Simulation summary

Crystal; System; Method; Remark; Result
amorphous Al2O3 with 7.2 OH per 100 Å² of surface; "reaction C3H9OSi* + H2 → C3H10OSi + H* at a full inhibitor layer of (dimethylamino)trimethylsilane (bound by SiMe3(NMe2) + H* → SiC3H9* + C2H7N; 2.7 per nm²), 1.11 nm² supercell, gas pressure 10 Pa"; transition-state theory on r2SCAN+rVV10; "this method missed its lab check on layers' densities and losses; one patch of a glass that a learned potential made; the slab has a lower form"; "Arrhenius activation energy of the reaction from the adsorbed state (250 °C) 1.98 eV; log10 of the prefactor of the reaction from the adsorbed state in s⁻¹ (250 °C) 10.2; log10 of the rate constant of the reaction from the adsorbed state in s⁻¹ (250 °C) -8.9; log10 of the reverse rate constant in s⁻¹ (250 °C) 10.9; log10 of the reaction probability per collision (250 °C) -21.4"
a-Si3N4 slab terminated by NH2 (4.3 nm⁻²) and NH (4.3 nm⁻²); "reaction RuO4 → RuO4* (in which the surface's Si-N bond parts) at a full inhibitor layer of CF3COOH (bound by CF3COOH + NH2* → C2O2F3* + NH3; 3.4 per nm²), 1.16 nm² supercell, gas pressure 10 Pa"; transition-state theory on r2SCAN+rVV10; "not checked against measurements; from a constrained structure, not a true saddle; its edge-sharing tetrahedra may be unusually reactive; one patch of a glass that a learned potential made; the slab has a lower form; with estimated vibrations"; "Arrhenius activation energy of the reaction from the adsorbed state (250 °C) 3.55 eV; log10 of the prefactor of the reaction from the adsorbed state in s⁻¹ (250 °C) 12.3; log10 of the rate constant of the reaction from the adsorbed state in s⁻¹ (250 °C) -21.9; log10 of the reaction probability per collision (250 °C) -32.5"
methylated amorphous SiO2 (a model of SiOCH), with 2.8 Si-CH3 and 1.4 OH per nm², carrying the product of C-H* + RuO4 → C-(RuO4·H)*; reaction RuO2(OH)(μ-O)* + H2 → RuHO(OH)2(μ-O)*, 1.45 nm² supercell, gas pressure 10 Pa; transition-state theory on ωB97M-V//r2SCAN+rVV10; "not checked against measurements; one patch of a glass that a learned potential made; the slab may have a lower form"; "Arrhenius activation energy of the reaction from the adsorbed state (250 °C) 1.27 eV; log10 of the rate constant of the reaction from the adsorbed state in s⁻¹ (250 °C) -1.7; log10 of the reverse rate constant in s⁻¹ (250 °C) -8.1; log10 of the forward rate per site in s⁻¹, ignoring the reverse reaction (250 °C) -9.8"
bare W(110); "reaction HfCp(NMe2)3 → C11H22HfN3* + H* (by C-H scission; HfCp(NMe2)3 = (cyclopentadienyl)tris(dimethylamido)hafnium) at a full inhibitor layer of hexafluoroacetylacetone (enol) (bound by Hhfac → C5HO2F6* + ½ H2; 2.0 per nm²), less one molecule per cell,, 1.48 nm² cell, gas at 10 Pa"; transition-state theory on rev-vdW-DF2//r2SCAN+rVV10; "not checked against measurements; an unconfirmed saddle; with estimated vibrations"; "Arrhenius activation energy of the reaction from the adsorbed state (250 °C) 1.09 eV; log10 of the rate constant of the reaction from the adsorbed state in s⁻¹ (250 °C) 2.6; log10 of the reverse rate constant in s⁻¹ (250 °C) 0.7; log10 of the reaction probability per collision (250 °C) 0.0"
clean (100)-oriented TiN surface; "reaction MoF6 → MoF5* + F* at a full inhibitor layer of pyridine (bound by pyridine → C5H4N* + ½ H2; 4.5 per nm²), 1.78 nm² supercell, gas pressure 10 Pa"; transition-state theory on r2SCAN+rVV10; "not checked against measurements; each molecule is taken to wait as the bound ion; from a constrained structure, not a true saddle; its electronic state is in doubt; the adsorbed precursor is ionized, so this holds only at about one per cell; the top may be a constrained point on the way into the layer; with estimated vibrations"; "Arrhenius activation energy of the reaction from the adsorbed state (400 °C) 0.76 eV; log10 of the prefactor of the reaction from the adsorbed state in s⁻¹ (400 °C) 12.1; log10 of the rate constant of the reaction from the adsorbed state in s⁻¹ (400 °C) 6.4; log10 of the forward rate per site in s⁻¹, ignoring the reverse reaction (400 °C) 4.1"
Cu2O(100) with 5.6 bridging OH per nm² (a model of copper's native oxide); reaction O-H* + Ta(NMe2)5 → O-Ta(NMe2)4* + HNMe2 (Ta(NMe2)5 = pentakis(dimethylamido)tantalum), 1.43 nm² cell, gas at 10 Pa; transition-state theory on optB88-vdW//r2SCAN+rVV10; r2SCAN+rVV10 missed its lab check on sticking probabilities; "Arrhenius activation energy of the reaction from the adsorbed state (250 °C) 0.28 eV; log10 of the rate constant of the reaction from the adsorbed state in s⁻¹ (250 °C) 8.4; log10 of the reverse rate constant in s⁻¹ (250 °C) 3.8; log10 of the reaction probability per collision (250 °C) -0.1"
bare Mo(110); "reaction Mo(MeCp)(CO)2(NO) → O* + C8H7MoNO2* (Mo(MeCp)(CO)2(NO) = dicarbonyl(methylcyclopentadienyl)(nitrosyl)molybdenum) at a full inhibitor layer of (dimethylamino)trimethylsilane (bound by SiMe3(NMe2) → SiC5H14N* + ½ H2; 2.0 per nm²), 1.54 nm² cell, gas at 10 Pa"; transition-state theory on r2SCAN+rVV10; "not checked against measurements; from a constrained structure, not a true saddle; the inhibitors move aside, over an unknown barrier; the rate leaves out the wait in a deeper state, so may be far too fast; the top may be a constrained point on the way into the layer; with estimated vibrations"; "Arrhenius activation energy of the reaction from the adsorbed state (250 °C) 0.32 eV; log10 of the prefactor of the reaction from the adsorbed state in s⁻¹ (250 °C) 12.1; log10 of the rate constant of the reaction from the adsorbed state in s⁻¹ (250 °C) 9.0; log10 of the reverse rate constant in s⁻¹ (250 °C) -53.0; log10 of the reaction probability per collision (250 °C) -4.9"
hydroxylated monoclinic ZrO2(-111), with 4.5 bridging OH per nm²; "reaction Ru(tmm)(CO)3 → Ru(tmm)(CO)2* + CO (Ru(tmm)(CO)3 = tricarbonyl(trimethylenemethane)ruthenium) at a full inhibitor layer of 3-hexyne (bound by hexyne + H* → C6H11*; 3.0 per nm²), 1.33 nm² cell, gas at 10 Pa"; transition-state theory on r2SCAN+rVV10; "not checked against measurements; from a constrained structure, not a true saddle; with estimated vibrations"; "Arrhenius activation energy of the reaction from the adsorbed state (250 °C) 4.29 eV; log10 of the prefactor of the reaction from the adsorbed state in s⁻¹ (250 °C) 12.9; log10 of the rate constant of the reaction from the adsorbed state in s⁻¹ (250 °C) -28.4; log10 of the reaction probability per collision (250 °C) -42.6"
amorphous HfO2 with 6.7 OH per 100 Å² of surface; "reaction [C4H9S]* + HfI4 → I* + [C4H9S]HfI3 at a full inhibitor layer of butanethiol (bound by BuSH + OH* → C4H9S* + H2O; 3.3 per nm²), 1.19 nm² supercell, gas pressure 10 Pa"; transition-state theory on r2SCAN+rVV10; "not checked against measurements; from a constrained structure, not a true saddle; one patch of a glass that a learned potential made; with estimated vibrations"; "Arrhenius activation energy of the reaction from the adsorbed state (250 °C) 0.73 eV; log10 of the prefactor of the reaction from the adsorbed state in s⁻¹ (250 °C) 13.1; log10 of the rate constant of the reaction from the adsorbed state in s⁻¹ (250 °C) 6.1; log10 of the reaction probability per collision (250 °C) -0.8"
Cu (111), bare; "reaction Ru(EtCp)2 → C14H17Ru* + H* (by C-H scission; Ru(EtCp)2 = bis(ethylcyclopentadienyl)ruthenium) at a full inhibitor layer of ethanol (bound by EtOH → C2H5O* + ½ H2; 4.7 per nm²), less one molecule per cell,, 1.48 nm² supercell, gas pressure 10 Pa"; transition-state theory on r2SCAN+rVV10; "not checked against measurements; an unconfirmed saddle; the inhibitors move aside, over an unknown barrier; with estimated vibrations"; "Arrhenius activation energy of the reaction from the adsorbed state (250 °C) 1.17 eV; log10 of the prefactor of the reaction from the adsorbed state in s⁻¹ (250 °C) 13.9; log10 of the rate constant of the reaction from the adsorbed state in s⁻¹ (250 °C) 2.6; log10 of the reverse rate constant in s⁻¹ (250 °C) 2.7; log10 of the reaction probability per collision (250 °C) -9.3"
amorphous TiO2 with 4.1 OH per 100 Å² of surface; reaction O-H* + Hf(NO3)4 → O-Hf(NO3)3* + HNO3, 1.46 nm² supercell, gas pressure 10 Pa; transition-state theory on HSE06-D3(BJ)//r2SCAN+rVV10; "r2SCAN+rVV10 missed its lab check on sticking probabilities; one patch of a glass that a learned potential made"; "Arrhenius activation energy of the reaction from the adsorbed state (250 °C) 0.72 eV; log10 of the rate constant of the reaction from the adsorbed state in s⁻¹ (250 °C) 6.5; log10 of the reverse rate constant in s⁻¹ (250 °C) 11.8; log10 of the reaction probability per collision (250 °C) 0.0"
amorphous Ta2O5 with 4.7 OH per 100 Å² of surface; "reaction O-H* + Hf(NMe2)4 → O-Hf(NMe2)3* + HNMe2 (Hf(NMe2)4 = tetrakis(dimethylamido)hafnium) at a full inhibitor layer of acetylacetone (enol) (bound by Hacac + OH* → C5H7O2* + H2O; 3.1 per nm²), 1.27 nm² supercell, gas pressure 10 Pa"; transition-state theory on r2SCAN+rVV10; "not checked against measurements; from a constrained structure, not a true saddle; one patch of a glass that a learned potential made; the slab has a lower form; with estimated vibrations"; "Arrhenius activation energy of the reaction from the adsorbed state (250 °C) 0.47 eV; log10 of the prefactor of the reaction from the adsorbed state in s⁻¹ (250 °C) 8.5; log10 of the rate constant of the reaction from the adsorbed state in s⁻¹ (250 °C) 3.9; log10 of the reverse rate constant in s⁻¹ (250 °C) 5.0; log10 of the reaction probability per collision (250 °C) -8.1"
Ru (0001), bare; "reaction Hf(NMe2)4 → C8H23HfN4* + H* (by C-H scission; Hf(NMe2)4 = tetrakis(dimethylamido)hafnium) at a full inhibitor layer of ethanol (bound by EtOH → C2H5O* + ½ H2; 5.7 per nm²), 1.57 nm² supercell, gas pressure 10 Pa"; transition-state theory on rev-vdW-DF2//r2SCAN+rVV10; "not checked against measurements; the inhibitors move aside, over an unknown barrier; with estimated vibrations"; "Arrhenius activation energy of the reaction from the adsorbed state (250 °C) 1.58 eV; log10 of the rate constant of the reaction from the adsorbed state in s⁻¹ (250 °C) -6.6; log10 of the reverse rate constant in s⁻¹ (250 °C) 8.3; log10 of the reaction probability per collision (250 °C) -21.6"
H-capped silicon (100)-(2×1) surface, one H on each atom of the dimers; "reaction PH2(tBu) → PH(tBu)* + H* (opening one of the surface's Si-Si bonds; PH2(tBu) = (tert-butyl)phosphine), 1.18 nm² supercell, gas pressure 10 Pa"; transition-state theory on HSE06-D3(BJ)//r2SCAN+rVV10; r2SCAN+rVV10 missed its lab check on sticking probabilities; "Arrhenius activation energy of the reaction from the adsorbed state (250 °C) 1.04 eV; log10 of the rate constant of the reaction from the adsorbed state in s⁻¹ (250 °C) 2.1; log10 of the reverse rate constant in s⁻¹ (250 °C) 1.1; log10 of the forward rate per site in s⁻¹, ignoring the reverse reaction (250 °C) -6.5"